Calculated properties

molybdenum diarsenide (C2/m, monoclinic), at 5 GPa by HSE06 hybrid DFT -> near-Fermi-level density of states (DOS, window half-width ≈ 0.2 eV) 0.187 states/eV per atom
Zr₂TiCu (P4/mmm, tetragonal), biaxial ε∥ = +2%, (100) plane by SCAN -> near-Fermi-level density of states (DOS, window half-width ≈ 0.2 eV) 0.772 states/eV per atom, ⟨vF⟩ 2.848 10⁵ m/s
VSe₄ (P4/mcc, tetragonal) by r2SCAN meta-GGA -> near-Fermi-level density of states (DOS, window half-width ≈ 0.2 eV) 0.313 states/eV per atom
TiV₃In₂C₂ (P3m1, trigonal) by optB88-vdW -> near-Fermi-level density of states (DOS, window half-width ≈ 0.2 eV) 0.743 states/eV per atom
AgAl₃ (P4/nmm, tetragonal) by DFT-LDA (remark: doubtful: the k-mesh, or the interpolation on it, may be too coarse) -> near-Fermi-level density of states (DOS, window half-width ≈ 0.2 eV) 0.309 states/eV per atom
NiAgCu₃ (Imm2, orthorhombic), biaxial ε∥ = +1.5%, (001) plane by DFT (PBEsol) -> near-Fermi-level density of states (DOS, window half-width ≈ 0.2 eV) 0.453 states/eV per atom, energy difference ΔE with respect to the unstrained lattice 3.173 meV atom⁻¹, average in-plane stress (tensile positive) 2.816 GPa
W2TaSi2C5 (P3m1) by PBEsol+SOC -> near-Fermi-level density of states (DOS, window half-width ≈ 0.2 eV) 0.323 states/eV per atom
Sc₂Si (Cmcm, orthorhombic), at the lattice parameters of Y₂Si by DFT (PBEsol) -> near-Fermi-level density of states (DOS, window half-width ≈ 0.2 eV) 0.849 states/eV per atom